Calculations on the etch step (*Ge)2(*SiH)Ge• + SF4(g) → (*Ge)2(*SiH)GeF + SF3(g) (the dangling bond taking F from SF4) on (2×1)-reconstructed Si0.5Ge0.5(100) surface with each dimer atom terminated by one hydrogen atom (supercell cross-section 1.22 nm²) with HSE06-D3(BJ)//r2SCAN+rVV10 with a ωB97M-V cluster correction (remark: not checked against measurements; one random arrangement of the alloy) yield an adsorption energy ΔE_ads of the unreacted species (more negative = more strongly bound) of -0.18 eV.

Calculations on the reaction H2S(g) → SH* + H* (dissociative adsorption) at neighbouring atoms of two dimers in one row (bare Si and bare Si) on otherwise H-covered Si(001)-2×1 (2.36 nm² cell) with RPBE//r2SCAN+rVV10 (remark: not checked against measurements) yield an E_ads of the unreacted molecule (negative = bound) of 0.04 eV and a reaction energy with the separated reactants as the zero of energy, to the product of -2.42 eV.